Task: estimate the Boltzmann equation in PET-OMat, on a structure that the potential relaxed and DFT didn't result for trigonal CaCo2F6 (calcium cobalt fluoride) [P-31m] (temperature: 300).
Answer: mean frequency-normalised phonon linewidth at 300 K from MLIP-based Boltzmann transport 2.50 %, MLIP-BTE fraction of phonon thermal conductivity arising from intermode tunneling at 300 K 8.65 %, relative contribution of four-phonon processes to the scattering of heat-carrying modes at 300 K, from the Boltzmann transport equation with a machine-learned potential 7.8 % and MFP below which phonons contribute 50% of κ_lat at 300 K (ML potential, BTE) 16.4 nm

Task: estimate the r²SCAN result for the (01-18) surface of ThSc2Co9 [R-3m].
Answer: vacuum work function 3.82 eV

Task: estimate the Meep, on r2SCAN with the gap of HSE06 result for hexagonal Bi2Ge3O9 [P63/m].
Answer: efficiency of one zone of a flat lens at a wavelength of 633 nm 20.5 %

Q: What does r²SCAN give for hexagonal monocalcium aluminate [P63]?
A: The shear modulus is 46 GPa and the elastic modulus is 117 GPa.

Q: What does r²SCAN give for the (110) surface plane of tetragonal SrCdZn2O4 (strontium cadmium zinc oxide) [I-42m]?
A: The surface energy γ is 0.60 J m-2.

Q: What does ensemble Monte Carlo (on r2SCAN's valleys corrected by HSE06) give for AgMg2GaS4 [Pmn21] (bands: hse06, direction: fastest, kelvin: 300, field: 100, length: 50)?
A: The maximum of the electron velocity–field curve is 1.79 10⁷ cm/s, the field E at which electron v_d reaches 90% of v_max is 77 kV/cm, the electric field at peak electron drift velocity is 100 kV/cm, the drop in electron drift velocity from its peak to its value at twice the peak field is 34 %, the v_drift (electrons, F = 100 kV/cm) is 1.79 10⁷ cm/s and the average energy per electron in an electric field of 100 kV/cm is 0.259 eV.

Q: What does r²SCAN give for rhombohedral ScNiCu2 intermetallic [R-3m]?
A: The heat of formation is -0.25 eV per atom.

Task: estimate the r²SCAN result for hexagonal GdV6Sn6 intermetallic [P6/mmm].
Answer: shear modulus 77 GPa and elastic modulus 180 GPa